r2SCAN meta-GGA predicts that a HfGa2/beryllium telluride (110) stack has an interface energy per unit area of 0.93 J m-2.